rev-vdW-DF2 predicts that rhombohedral sulfur has a strong-absorption onset (α = 10 μm⁻¹) of 2.640 eV, a spectral reflectance at 589 nm of 27.89 %, an index of refraction at 589 nm of 3.237, an absorption index k at 589 nm of 0.061, an index of refraction at 193 nm of 1.756 and an absorption index k at 193 nm of 0.560. Measurements on S (α, orthorhombic, Fddd) find a refractive index of 2.0377 (at 589 nm, orthorhombic).
PET-OMat-S (machine-learned potential) gives triclinic MgY2Zn2Cd2 (P-1) (ordered, space group P-1, 43% unlike pairs) a compression modulus of 56 GPa.
MS-B86bl gives tetragonal Ni8In (I4/mmm) (spin-unpolarized) (remark: doubtful: it includes the strain energy of another functional's geometry) a total energy relative to the FM-initialised calculation of 44.14 meV per Ni atom.
DFT (r2SCAN) gives yttrium ruthenate pyrochlore (-3% biaxial strain in (001), no Poisson relaxation) a net magnetization of 0.4 μ_B/atom.